DFT results

Zn2ScLa [P4/mmm, no. 123] by HSE12s => theoretical VBM–CBM gap 0.00 eV
Al4Ga3Ba2Ge [P-4m2, no. 115], Bi(Ge) center, site fraction 1/4 by DFT (LDA) => density of electronic states g(E) within roughly 0.4 eV on either side of the Fermi level 0.283 states/eV per atom
Sc3GeN2 [P63/mmc, no. 194], As(N) center, site fraction 1/12 by MACE-MPA-0 (machine-learned potential) => substitutional energy 2.97 eV
CoFe2 [I4/mmm, no. 139], Ni(Co) center, site fraction 1/9 by PBEsol+DMFT => highest long-lived on-site d-electron moment in the paramagnetic (PM) phase 2.175 Bohr magnetons, instantaneous d-shell moment (maximum over sites) 2.553 Bohr magnetons
SnCdGe2O6(001) surface [C2/c, no. 15], 5.3 Å thick film by DFT-r2SCAN => EA 3.77 eV
KInGe2O6 [C2/c], (001) surface, 10.9 Å film by DFT-HSE06 => ionization potential 6.89 eV
SrHOBr [P63mc], (11-20) surface, 8.3 Å film by HISS => theoretical direct band gap 6.010 eV
Pt3Fe [P4/mmm, no. 123], W(Pt) center (site 2 of 2), site fraction 1/24 by DFT-PBEsol => a 3.858 angstrom, unit-cell parameter c 3.843 angstrom, average nearest-neighbor distance at the 12-coordinate dopant site 2.697 angstrom, relative change in volume per atom -0.130 %
W6V5Ti [Immm, no. 71] by DFT-r2SCAN => a 4.350 angstrom, unit-cell parameter b 6.165 angstrom, unit-cell parameter c 13.10 angstrom, crystallographic density Dx 13.29 g cm⁻³, average nearest-neighbor distance 2.652 angstrom, min. internuclear distance 2.646 angstrom
AlCuSTe(010) surface [Cc, no. 9], 7.9 Å thick film by DFT-HSE06 => average nearest-neighbor distance 2.338 angstrom, z_max − z_min of the slab's atomic positions 6.876 angstrom, min. internuclear distance 2.252 angstrom
Mg3HgS4 [P-43m], Bi substituting for Mg, 1 in 12 by DFT-HSE06 => substitutional energy 4.78 eV
BiCuSe2 [Pnma, no. 62] by DFT-r2SCAN => a 6.536 angstrom, unit-cell parameter b 4.106 angstrom, unit-cell parameter c 14.97 angstrom
ordered In0.875Al0.125Sb [P1, no. 1], neutral V(Sb) center (site 3 of 8), 32 atoms per supercell, pure elements as reference by DFT (LDA) (remark: doubtful: it includes the strain energy of another functional's geometry) => E_f 2.49 eV
Mn3CrHf2 [R-3m, no. 166], neutral V(Mn) center, 24 atoms per supercell, pure elements as reference by SevenNet-l3i5 (machine-learned potential) => E_f 2.04 eV
Pd2Pt2Co(110) surface [I4/mmm, no. 139], 7.6 Å thick film by AM05 => net magnetization 0.61 μ_B/atom
AlRuZr [P31m, no. 157], Cd(Al) center, site fraction 1/9 by DFT-r2SCAN => density of electronic states g(E) within roughly 0.4 eV on either side of the Fermi level 0.665 states/eV per atom
AlCr5(010) surface [Cmmm, no. 65], 12.1 Å thick film by PBEsol+DMFT => highest long-lived on-site d-electron moment in the paramagnetic (PM) phase 2.869 Bohr magnetons, instantaneous d-shell moment (maximum over sites) 3.346 Bohr magnetons
NbHfAlO6 [P42nm, no. 102], neutral Nb(Hf) center, 36-atom simulation cell by BLYP => cell spin magnetic moment 1 Bohr magnetons, maximum local spin moment 0.229 Bohr magnetons
HfCu2Tl2Se4(010) surface [C2/m, no. 12], 3.8 Å thick film by DFT-r2SCAN => EA 3.95 eV
NiNb2S4Se2 [C2/m], sheet, 1 layer by SG4 => density of electronic states g(E) within roughly 0.2 eV on either side of the Fermi level 0.199 states/eV per atom
Hf2Mg3 [R-3m, no. 166], neutral V(Hf) center, in the magnesium-rich limit, using a cell of 35 atoms by PET-MAD-S 1.6 (machine-learned potential) => E_f 2.22 eV
ZnLiBO3 [P-1, no. 2], Ge(B) center (site 2 of 2), site fraction 1/8 by PBE0 => theoretical energy of the lowest unoccupied state relative to the highest occupied state 2.862 eV, cell spin magnetic moment 1 Bohr magnetons, maximum local spin moment 0.128 Bohr magnetons
ordered WSe0.5Te1.5 [Pm, no. 6], 2D sheet, 1 ML by DFT (LDA) => density of electronic states g(E) within roughly 0.2 eV on either side of the Fermi level 0.191 states/eV per atom
ordered GaSe0.75S0.25 [Cm, no. 8], 2D sheet, number of layers: 2 by r2SCAN+D3(BJ) (remark: doubtful) => EA 3.78 eV
Hf2ZnIn, (110) film, about 8 Å thick, with Mg for the outermost In by DFT-PBEsol => average nearest-neighbor distance 2.861 angstrom, out-of-plane distance between the outermost atoms 6.842 angstrom, nearest-neighbour distance from a substitution site to the rest of the slab 3.052 angstrom
MgO [Fm-3m], Ge substituting for Mg, 1 in 27 by DFT-r2SCAN => substitutional energy 6.05 eV
CsLi2BiBr6 [R-3], Pd substituting for Li, 1 in 6 by DFT-r2SCAN => cell spin magnetic moment 1 Bohr magnetons, maximum local spin moment 0.720 Bohr magnetons
FeCaTeO6 [P312, no. 149], neutral Ca(i) center, 27-atom simulation cell by HLE17 => cell spin magnetic moment 4 Bohr magnetons, maximum local spin moment 1.483 Bohr magnetons
BiYSe [P4/nmm, no. 129] by WC (remark: doubtful: the k-mesh, or the interpolation on it, may be too coarse) => density of electronic states g(E) within roughly 0.4 eV on either side of the Fermi level 0.145 states/eV per atom
Cu2LaF6(010) surface [C2/m, no. 12], 4.1 Å thick film by DFT-r2SCAN => E_vac − EF 4.97 eV
Ga2Al3N5 [R3m], neutral N vacancy (site 3 of 5), 40-atom cell by MVS (remark: doubtful) => cell spin magnetic moment 0.127 Bohr magnetons, maximum local spin moment 0.012 Bohr magnetons
Al3Ru2 [I4/mmm, no. 139], Li(Ru) center, site fraction 1/18 by optB88-vdW (remark: doubtful: it includes the strain energy of another functional's geometry) => substitutional energy 1.14 eV